Calculated properties

1. adsorbed iridium cluster of 2 atoms on clean IrO2(110), energetically preferred 3D or upright adsorption geometry: r2SCAN+rVV10 (remark: the thin slab distorts) shortest Ir-Ir distance within the cluster 2.23 Å, shortest distance to a surface O atom 2.05 Å, net Bader charge on the cluster 0.62 e, net Hirshfeld spin moment on the cluster 2.2 μB, adhesion energy against the free cluster frozen in this shape (positive if bound) 4.36 eV
2. conversion of Ta(NH2)I4* + H* to Ta(NH2)I3* + HI* on the N termination of ε-TaN(10-11): harmonic transition-state theory on r2SCAN+rVV10//rev-vdW-DF2 (remark: the same calculation in rev-vdW-DF2 missed its lab check on barriers; close to its periodic image, so may depend on the cell's size; the barrier may be far too high, as the path may not begin at the reactant's lowest pose; no saddle, and the path may rise further) log10 of the forward rate constant in s⁻¹ (200 °C, per site at unit coverages) -24.1, log10 of the forward rate constant in s⁻¹ (300 °C, per site at unit coverages) -17.6, log10 of the forward rate constant in s⁻¹ (400 °C, per site at unit coverages) -13.0, log10 of the backward rate constant in s⁻¹ (300 °C, per site at unit coverages) -6.7
3. gaseous Ru(acac)2(CO)⁻, doublet, anion of: bis(acetylacetonato)(carbonyl)ruthenium: ωB97X-D3(BJ) Hirshfeld charge on the Ru atom 0.30 e, least positive Hirshfeld charge on one acetylacetonato ligand -0.52 e, most positive Hirshfeld charge on one acetylacetonato ligand -0.47 e, Hirshfeld charge on the carbonyl ligand -0.32 e, Hirshfeld spin population on the Ru atom 0.89, lowest Hirshfeld spin population on one acetylacetonato ligand 0.03
4. gaseous Al(Si(OSiH3)3)(CH3CH(CH3)O)(CH3): ωB97X-D3(BJ) dipole moment 0.93 D
5. GaN (gallium mononitride), copper interstitial defect (Cu_i), net charge +1 e: HSE06 on-site force constant of Cu (softest direction) 6.8 eV/Å², on-site force constant of Cu (intermediate direction) 12.0 eV/Å², on-site force constant of Cu (stiffest direction) 12.0 eV/Å²
6. surface reaction NH3_ads → NH2_ads + H_ads on Mo(110) with 12.5 × 10¹⁴ cm⁻² of preadsorbed NH, simulation cell of 1.12 nm² in the surface plane: RPBE//rev-vdW-DF2 (remark: not checked against measurements) reaction energy (each species adsorbed separately) -0.24 eV
7. defect complex of an oxygen vacancy and an added hydrogen atom near the a-Al2O3/a-InGaZnO4 heterointerface, 6.4 Å into the a-InGaZnO4 from interface 1: HSE06 (remark: one site in one model; the defect moves or rebonds away from this site; a lower structure may be missing; the passivant doesn't stay bonded at the defect; includes a wider rearrangement of the stack; not checked against measurements) passivation reaction energy (negative if exothermic) exchanging atoms with H2 molecules (Fermi level at mid-gap of amorphous InGaZnO4) -1.93 eV
8. Gd-doped polar orthorhombic HfO2 (Pca2₁) with Gd on 12.5% of cation sites and charge-compensating vacancies on 3.12% of O sites, (111) film, -2% biaxial strain, Hf28Gd4O62 SQS cell, single domain, axis 1 = long axis, axis 3 ∥ P (fluorite reference): r2SCAN+rVV10 (remark: not checked against measurements) piezoelectric constant e33 -1.16 C/m², piezoelectric constant e31 -0.54 C/m², piezoelectric constant e32 -1.07 C/m², piezoelectric constant e15 0.13 C/m², piezoelectric constant e24 0.65 C/m²
9. a free-standing (001) film of 6 cation layers cut from polar orthorhombic (Pca21) HfO2, polar axis c, with 1 × (O replaced by NH) on each face per 26 Å² cell, faces named by its polarization as cut: HSE06 on r2SCAN+rVV10 geometries (remark: not checked against measurements; the film left that phase as it relaxed, and what it became depends on the search; sensitive to the arrangement of H; the k-mesh can miss a band edge) ionisation energy (polarization's positive face) 6.23 eV, ionisation energy (polarization's negative face) 6.23 eV, electron affinity (polarization's positive face) 1.99 eV, electron affinity (polarization's negative face) 2.00 eV, calculated band gap (counting any surface states) 4.23 eV
10. single gas-phase pair of neutral K and Kr atoms, lowest state found, head-on (180° c.m. scattering), c.m. energies: scalar-relativistic ωB97M-V (remark: not checked against measurements) distance of closest approach (at 1000 eV) 0.542 Å, distance of closest approach (at 3000 eV) 0.3694 Å
11. the reaction CH3NH2* → CH3NH* + H* on Co/Si-terminated CoSi2(110): rev-vdW-DF2 (remark: this method missed its lab check) activation barrier from the adsorbed reactant 0.91 eV, energy of the transition state relative to the gas-phase reactant -0.30 eV
12. extra Mg atom in fluorosilicate glass (SiOF) with 7% F, charge state q = +1, electron chemical potential at midgap, average over the cells' most stable sites: PBEsol on r2SCAN geometries (remark: not checked against measurements; the glass is a bond-switching model) solution energy (against bulk Mg) 0.74 eV, solution energy (against a free Mg atom) -0.98 eV
13. B-O bond-breaking step in the etching of borosilicate glass by aqueous HF + H3O⁺ (cluster model B(OH)2-OSi(OH)3), associative route in 1 M pre-associated etchant with 3 extra explicit solvent waters: PBE0-D3(BJ)/SMD//B3LYP-D4 (remark: this method missed its lab check; in ωB97M-V/SMD it lies below a neighboring minimum, so is no barrier from that side) Gibbs energy of the second transition state relative to the separated reactants (H transfer, 25 °C) 8.4 kJ/mol
14. single gas-phase pair of neutral Fe and Pt atoms, pair energy minus the sum of the isolated-atom energies, lowest state found: scalar-relativistic CCSD(T) (remark: not checked against measurements) interaction energy (0.3 Å apart) 11056.8 eV, interaction energy (0.35 Å apart) 7307.8 eV, interaction energy (0.9 Å apart) 243.8 eV
15. polar orthorhombic (Pca21) HfO2 with Mg on 6.25% of the cation sites and compensating vacancies on 3.12% of the O sites, stress-free, one quasi-random Hf30Mg2O62 cell, uniform polarization reversal with the polar and spacer layers swapping roles: r2SCAN+rVV10 (remark: not checked against measurements; another path to the same state is lower) switching barrier 117.8 meV per formula unit
16. beta-gallium sesquioxide in C2/m, oxygen-site chlorine (Cl_O), threefold-coordinated O site with two octahedral Ga neighbors, charge state +1, free-carrier scattering neglected, directionally averaged: r2SCAN + T-matrix and Boltzmann transport (remark: this method missed its lab check on dopants that give free carriers; the defect's scattering is probably a little low) threshold defect concentration (lowering the lattice thermal conductivity at 300 K by 10%) 9.1e+19 cm⁻³
17. amorphous In-Ga-Zn-O (In:Ga:Zn = 4:2:3), O atom (bonded to 1 In and 3 Zn; 3.82 Å from the defect) at an O vacancy holding two H (charge +2; as one H on metal and a hydroxyl; the missing O was bonded to 1 In, 1 Ga and 2 Zn; nearest metals Ga at 1.8 Å, Zn at 2.1 Å, In at 2.5 Å, Zn at 2.9 Å and Zn at 3.5 Å): HSE06 on r2SCAN geometries (remark: such values missed their lab check; a learned potential made the glass) quadrupole coupling C_Q of ¹⁷O -1.36 MHz
18. Al(C2H5)2(EtCp) adsorbed on Al/Ni-terminated NiAl(110): RPBE//rev-vdW-DF2 (remark: the same calculation in rev-vdW-DF2 missed its lab check; a bond is so stretched that an adsorbate may be little more than its pieces; some starts fell apart, so it may be short-lived) adsorption energy (negative if bound) 0.59 eV, formation energy (against Al(s), CH4(g) and H2(g)) 11.83 eV
19. MoSi2 (moly disilicide) in I4/mmm, exchange of a host Si atom with a neighboring Si vacancy, hop length 2.63 Å, hop vector (-0.5, -0.5, -0.17) in units of the lattice vectors a, b, c: RPBE + a wind-force scattering model (remark: the same calculation in r2SCAN missed its lab check; the scattering model may not suit this case; may be far off, as the crystal has few carriers; its sign is often wrong in transition metals) electron-wind coefficient K, the wind's effective charge times the resistivity (negative if pushed along the electron flow) (current along the jump) 40 μΩ cm
20. acid-hydrolytic rupture of the Si–N linkage of Si(NH2)(OH)2-N(SiH3)2 (a molecular model of silicon nitride) by H3O⁺ in aqueous media, 3 added explicit waters, c(etchant) = 1 mol/L, along the associative path: ωB97M-V/SMD//B3LYP-D4 (remark: this method missed its lab check; ωB97M-V's Si-N barriers are far below those from measured etch rates) gas-phase electronic part of the Gibbs energy barrier at 25 °C 77.0 kJ/mol, continuum solvation part of the Gibbs energy barrier at 25 °C -46.0 kJ/mol, zero-point part of the Gibbs energy barrier at 25 °C -2.2 kJ/mol, thermal enthalpy part of the Gibbs energy barrier at 25 °C -4.9 kJ/mol, entropic (-TΔS) part of the Gibbs energy barrier at 25 °C 12.2 kJ/mol
21. gaseous BMe2(SMe), name: (methanethiolato)dimethylborane: binary-encounter-Bethe (BEB) theory on Hartree-Fock orbitals with an ωB97M-V threshold (remark: not checked against measurements) total electron-impact ionization cross section at 70 eV 14.2 Å², total electron-impact ionization cross section at 100 eV 13.6 Å², total electron-impact ionization cross section at 200 eV 10.6 Å², total electron-impact ionization cross section at 500 eV 6.07 Å², total electron-impact ionization cross section at 1000 eV 3.65 Å²
22. gas-phase reaction ZnH(OtBu) → Zn + tBuOH: transition-state theory on ωB97M(2)//PBE0-D3(BJ) (remark: not checked against measurements) log10 of the high-pressure rate constant in s⁻¹ (200 °C) -16.0, log10 of the high-pressure rate constant in s⁻¹ (300 °C) -10.7, log10 of the high-pressure rate constant in s⁻¹ (400 °C) -7.0
23. otherwise H-passivated (110) surface of Si, gain peak (mostly the Si-H stretch of SiH3 bonded to Si) in the infrared difference spectrum (after less before, reacting groups only, field normal to the surface, 20 cm-1 line width) of the step Si2H6(g) → Si2H5* + H* (at two bonded surface atoms (bare Ge and bare Ge)), lateral cell size 1.3 nm²: r2SCAN+rVV10 (remark: not checked against measurements; this method's intensities are noisy on Si and Ge, and weak ones by twofold or more; the product may have lower forms) infrared intensity gained (per cell, as that of one line of the same height) 64 km/mol
24. amorphous In-Ga-Zn-O (In:Ga:Zn = 2:1:2), Zn atom (bonded to 4 O; 3.48 Å from the defect) at an O vacancy holding one H (charge +1; as H on metal; the missing O was bonded to 3 In; nearest metals In at 2.1 Å, In at 2.1 Å, In at 2.6 Å, In at 3.3 Å and Zn at 3.5 Å): r²SCAN (remark: not checked against measurements; a learned potential made the glass; without the cell's charged background, about 0.2 eV higher per unit of positive charge; with the core hole its sign may differ) initial-state Zn 1s binding-energy shift (relative to its element's mean in the defect-free film) -0.10 eV, initial-state Zn 1s binding-energy shift (relative to the same atom without the defect) 0.04 eV
25. amorphous SiO2 with 4.1 OH per nm², reaction O-H* + SiH3(NiPr2) → O-SiH3* + HNiPr2 (SiH3(NiPr2) = (diisopropylamino)silane), 1.45 nm² cell, gas at 10 Pa: transition-state theory on r2SCAN+rVV10 (remark: this method missed its lab check on sticking probabilities; one patch of a glass that a learned potential made; the reference surface relaxed to a lower form; the slab has a lower form) log10 of the net rate per site in s⁻¹, ignoring competing reactions (150 °C) 4.3, log10 of the net rate per site in s⁻¹, ignoring competing reactions (250 °C) 3.9, log10 of the net rate per site in s⁻¹, ignoring competing reactions (350 °C) 3.0, log10 of the net rate per site in s⁻¹, ignoring competing reactions (450 °C) 2.3
26. an isolated pair of neutral Mg and Lu atoms, lowest electronic state found, classical scattering by the repulsive part of the potential, by centre-of-mass energy: scalar-relativistic CCSD(T) (remark: not checked against measurements) momentum-transfer cross section (at 100 eV) 3.84 Å², momentum-transfer cross section (at 300 eV) 2.19 Å², momentum-transfer cross section (at 1000 eV) 1.11 Å², momentum-transfer cross section (at 3000 eV) 0.560 Å²
27. aqueous-phase Si–O bond-breaking reaction between HF and Si(OH)3-OH, no further explicit waters, etchant at 1 mol/L, associative path: r2SCAN-D4/SMD//B3LYP-D4 (remark: this method missed its lab check) Gibbs energy barrier at 25 °C (largest rise from the reactants or any minimum reached first) 88.3 kJ/mol, log10 of the Eyring rate per bond in s⁻¹ (25 °C, 1 mol/L of etchant) -2.7
28. gaseous PtMe, name: methylplatinum: ωB97M-V//ωB97X-D3(BJ) (remark: not checked against measurements; spin-contaminated; lacks the spin-orbit correction) adiabatic ionization energy 8.70 eV
29. perovskite-structured SrTiO3, (111) film clamped to the lattice of SrMoO3, space group Cc, pseudocubic axes a ≤ b ≤ c, single domain at 0 K and fixed strain: r2SCAN+rVV10 with PBEsol's Born charges and ε∞ (remark: this method missed its lab check; functionals give different space groups; seems to include a switch that may be irreversible; the cell is polar, so this may be a frozen ferroelectric's response; r2SCAN+rVV10 missed a lab check of how strain shifts anatase's soft mode; omits the quantum motion that keeps real SrTiO3 non-polar) polarization induced by 1 MV/cm (normal to the film, in the softer sense) 38.18 μC/cm², energy density stored at 1 MV/cm (normal to the film, in the softer sense) 11.51 J/cm³
30. gas-phase reaction Ru(tBu-amd)2(CO)2 + H2 → RuH(tBu-amd)(CO)2 + HtBu-amd, tBu-amd: N,N'-di-tert-butylacetamidinato: PBE0-D3(BJ) (remark: not checked against measurements; oxidative addition wasn't searched) activation enthalpy at 298 K (one step, from separated reactants) 135.7 kJ/mol, activation entropy at 298 K and 1 bar (one step, from separated reactants) -121 J/(mol K)
31. a free-standing (210) film of 7 cation layers cut from antipolar orthorhombic (Pbca) ZrO2, indexed on a 10.1 × 5.3 × 5.1 Å cell, bare: one-shot HSE06 on r2SCAN+rVV10 orbitals and geometries (remark: not checked against measurements) surface energy (mean of both faces) 1.60 J/m2, energy relative to the bulk monoclinic (P21/c) phase 581.6 meV per cation, energy of the crystal that it was cut from relative to the bulk monoclinic (P21/c) phase 54.5 meV per cation
32. beta-Si3N4 in P63/m, interstitial C, net spin 2 μB at charge 0 and 1 μB at charge -1: HISS (remark: such values missed their lab check) emission width at 0 K (electron capture at charge 0) 0.48 eV, emission width at 0 K (hole capture at charge -1) 0.60 eV